formula; space group; case; functional; mean distance to the nearest neighbour [Å]; distance between the film's outermost nuclei [Å]; shortest distance between two atoms [Å]
ordered ZrIn0.5Al0.5 (100) surface; I4/mmm, #139; 4.3 Å thick film; r2SCAN; 2.930; 2.487; 2.928
NbHfCS (11-20) surface; P-6m2, #187; 8.3 Å thick film; PBEsol; 2.259; 7.132; 2.099